crystal	symmetry	theory	remark	bulk elastic modulus [GPa]
Rh6PtCu	C2/m	MACE-MPA-0 (machine-learned potential)	-	250
RhAl	P213	DFT-PBEsol	-	195
Ta7Ag6	R-3m	PET-OMAD-S (machine-learned potential)	-	185
Pr2Zr2O5S2	I4/mmm	MACE-MPA-0 (machine-learned potential)	-	121
SrMg3SnN4	Cm	DFT-PBEsol	-	102
LiLaO2	R-3m	MACE-MPA-0+D3(BJ) (machine-learned potential)	doubtful: the cell is unstable against strain in DFT	72
Ti4Si3Ge	P2/m	PET-OMAD-S (machine-learned potential)	-	127
La2TiZnSb2O2	P-4m2	DFT-PBEsol	-	75